Simulation summary

| crystal | space group | functional | result |
|---|---|---|---|
| MnPt5 | C2/m | r2SCAN | enthalpy of formation -0.3 eV atom⁻¹ |
| dolomite-type BaTi(BO3)2 | R-3 | r2SCAN | minimum boron–oxygen bond distance d_min 1.37 Å; minimum titanium–oxygen bond distance d_min 1.95 Å; minimum barium–oxygen bond distance d_min 2.79 Å |
| HgInSCl | R3m | r2SCAN+rVV10 | m_e* 0.47 m0 |
| CeY2In3Te6 | C2/m | r2SCAN+rVV10 | mean Ce Bader volume 22.8 Å^3; mean Y Bader volume 16.8 Å^3; mean In Bader volume 29.8 Å^3; mean Te Bader volume 43.9 Å^3 |
| CrP | P-6m2 | r2SCAN | elastic modulus c11 329 GPa; elastic modulus c12 108 GPa; elastic modulus c13 147 GPa; elastic modulus c33 471 GPa; elastic modulus c44 188 GPa |
| CrVS3 | R-3 | r2SCAN | dE_g/dP -11.6 meV/GPa; computed ∂E_g/∂(ln V) 1.10 eV; computed direct-gap volume deformation potential a_V 1.10 eV; logarithmic volume derivative of the magnetic moment 0.56; bulk modulus (K) 94.8 GPa |
| Ca4YPt5 | P4/mmm | r2SCAN | free-carrier plasma frequency 4.80 eV; RMS Fermi velocity 9.80 ×10⁵ m/s; ρ_0λ product 21.5 ×10⁻¹⁶ Ω m²; lowest Drude plasma frequency 4.47 eV; largest principal plasma frequency 4.96 eV; resistivity–mean free path product along the best axis 19.9 ×10⁻¹⁶ Ω m² |
| Sr2Pd4ZnIn3 | P-4m2 | r2SCAN | g(E_F) 0.46 per eV per atom |
| C20H16N4O16Yb2 | P-1 | r2SCAN+rVV10 | elastic modulus c24 6.5 GPa; elastic modulus c25 -2.4 GPa; elastic modulus c26 -3.9 GPa; elastic modulus c34 7.8 GPa; elastic modulus c35 4.2 GPa; elastic modulus c36 -1.5 GPa |
| CoAuTe2 | R-3m | r2SCAN | free-carrier plasma frequency 1.94 eV; RMS Fermi velocity 3.62 ×10⁵ m/s; ρ_0λ product 51.2 ×10⁻¹⁶ Ω m²; lowest Drude plasma frequency 1.90 eV; largest principal plasma frequency 1.96 eV; resistivity–mean free path product along the best axis 51.0 ×10⁻¹⁶ Ω m² |
| VPdGa2 | P4/mmm | r2SCAN | imaginary part of the interband dielectric function at 0.5 eV 31; imaginary part of the interband dielectric function at 0.75 eV 33; imaginary part of the interband dielectric function at 1 eV 34; imaginary part of the interband dielectric function at 1.25 eV 26; imaginary part of the interband dielectric function at 1.5 eV 28; imaginary part of the interband dielectric function at 2 eV 27 |
| Zr6PtSn2 | P-62m | r2SCAN | elastic modulus c11 196 GPa; elastic modulus c12 76.5 GPa; elastic modulus c13 97.7 GPa; elastic modulus c33 147 GPa; elastic modulus c44 74.5 GPa |